Calculated properties

V_{Ga}[0] in LaGaSe₂ (C2, #5) (32-atom supercell, referenced to the pure elements) was studied in DFT (PBEsol), where its E_f equals 0.70 eV.
a (1 0 0)-oriented La₄Sn₂O surface (I4/mmm, #139) (9.6-Å-thick slab) was studied in HSE06 hybrid DFT, where its average DOS within approximately ±0.2 eV of the Fermi level equals 0.910 states/eV per atom.